monoclinic HfO2 (space group P21/c), As on Hf's site, net spin 0 μB at charge -3 and 1 μB at charge -4
functional: DD-r2SCAN
remark: one charge is never the lowest (negative U); the same atoms are lower as another defect; a lower electronic state was found; it has rearranged away from the named sites; one vibration describes it poorly; the carrier changes its orbital on the way; from an extrapolated curve; such barriers missed their lab check, and real ones can be far lower
classical thermal barrier for electron capture from the 1D configuration-coordinate model, starting charge state -3: 1.58 eV
nonradiative electron capture barrier in the Marcus approximation, charge state -3 before capture: 0.58 eV